Calculated properties

sphalerite-structure GaN:(Zn,W) with 37.5 at.% Zn and 12.5 at.% W relative to all cations (cell and ions relaxed to zero stress, single Ga24Zn18W6N48 SQS cell) was studied in r2SCAN+rVV10 (remark: not checked against measurements; a structure has almost no gap, so the k-mesh may be too coarse), where its total energy relative to the wurtzite structure equals -54.6 meV per formula unit.

rocksalt-structured AlN with 6.25% of its cation sites taken by Mg and 2.08% by W (cell and ions relaxed to zero stress, single Al44Mg3WN48 SQS cell) was studied in DFT-r2SCAN (remark: the same calculation in r2SCAN+rVV10 missed its lab check), where its total energy relative to the wurtzite structure equals 285.3 meV per formula unit.

Na-Al co-doped h-BN-like ZnO (25% Na, 25% Al of cation sites), constrained to be planar (cell and ions relaxed to zero stress, single Zn24Na12Al12O48 SQS cell) was studied in DFT-PBEsol (remark: not checked against measurements), where its total energy relative to the wurtzite structure equals 46.3 meV per formula unit.

Within HSE06 on r2SCAN+rVV10 geometries, cubic (B1) AlN with 12.5% Ca on the cation sublattice and 4.17% compensating vacancies on the N sublattice (cell and ions relaxed to zero stress, single Al42Ca6N46 SQS cell) (remark: the same calculation in r2SCAN+rVV10 missed its lab check) is found to have a total energy relative to the wurtzite structure of 296.4 meV per formula unit.

sphalerite-structure GaN:(Li,Zr) with 12.5 at.% Li and 25 at.% Zr relative to all cations (cell and ions relaxed to zero stress, single Ga30Zr12Li6N48 SQS cell) was studied in r2SCAN+rVV10 (remark: not checked against measurements), where its total energy relative to the wurtzite structure equals 99.1 meV per formula unit.

(Ca, O)-codoped zb-AlN (Ca on 2.08% of cation sites, O on 2.08% of anion sites) (cell and ions relaxed to zero stress, single Al47CaN47O SQS cell) was studied in DFT-PBEsol (remark: not checked against measurements), where its total energy relative to the wurtzite structure equals 49.9 meV per formula unit.

(Be, O)-codoped zb-Al0.75Sc0.25N (Be on 2.08% of cation sites, O on 2.08% of anion sites) (cell and ions relaxed to zero stress, single Al35Sc12BeN47O SQS cell) was studied in HSE06 on r2SCAN+rVV10 geometries (remark: not checked against measurements), where its total energy relative to the wurtzite structure equals 104.9 meV per formula unit.

rock salt AlN with Mg on 18.8% of the cation sites and compensating vacancies on 6.25% of the N sites (stress-free, one quasi-random Al39Mg9N45 cell) was studied in DFT-PBEsol (remark: the same calculation in r2SCAN+rVV10 missed its lab check), where its total energy relative to the wurtzite structure equals 73.5 meV per formula unit.

sphalerite-structure GaN:(Zn,Sn) with 4.17 at.% Zn and 4.17 at.% Sn relative to all cations (cell and ions relaxed to zero stress, single Ga44Zn2Sn2N48 SQS cell) was studied in HSE06 on r2SCAN+rVV10 geometries (remark: not checked against measurements), where its total energy relative to the wurtzite structure equals 26.3 meV per formula unit.

Within DFT (LDA), layered hexagonal (held flat) Zn0.67Mg0.33O with Ca on 16.7% of the cation sites (stress-free, one quasi-random Zn24Mg16Ca8O48 cell) (remark: not checked against measurements) is found to have a total energy relative to the wurtzite structure of 12.9 meV per formula unit.

Within r2SCAN+rVV10, sphalerite-structure AlN:(In,Gd) with 12.5 at.% In and 12.5 at.% Gd relative to all cations (cell and ions relaxed to zero stress, single Al36In6Gd6N48 SQS cell) (remark: not checked against measurements) is found to have a total energy relative to the wurtzite structure of 54.7 meV per formula unit.

Within HSE06 on r2SCAN+rVV10 geometries, rocksalt-structured GaN with 12.5% of its cation sites taken by Be and 12.5% by Sn (cell and ions relaxed to zero stress, single Ga36Be6Sn6N48 SQS cell) (remark: the same calculation in r2SCAN+rVV10 missed its lab check) is found to have a total energy relative to the wurtzite structure of 807.3 meV per formula unit.

sphalerite-structure AlN:(B,La) with 12.5 at.% B and 12.5 at.% La relative to all cations (cell and ions relaxed to zero stress, single Al36B6La6N48 SQS cell) was studied in DFT-r2SCAN (remark: not checked against measurements), where its total energy relative to the wurtzite structure equals 42.5 meV per formula unit.

zinc blende AlN with In on 8.33% of the cation sites and Gd on 8.33% of the cation sites (stress-free, one quasi-random Al40In4Gd4N48 cell) was studied in DFT (LDA) (remark: not checked against measurements), where its total energy relative to the wurtzite structure equals 45.8 meV per formula unit.

sphalerite-structure ZnO:(Li,Ga) with 16.7 at.% Li and 16.7 at.% Ga relative to all cations (cell and ions relaxed to zero stress, single Zn32Li8Ga8O48 SQS cell) was studied in DFT-PBEsol (remark: not checked against measurements), where its total energy relative to the wurtzite structure equals -3.8 meV per formula unit.

layered hexagonal Zn0.67Mg0.33O, held flat, with La substituted on 8.33% of cation sites and 4.17% of cation sites left vacant for charge compensation (cell and ions relaxed to zero stress, single Zn26Mg16La4O48 SQS cell) was studied in HSE06 on r2SCAN+rVV10 geometries (remark: not checked against measurements), where its total energy relative to the wurtzite structure equals 85.6 meV per formula unit.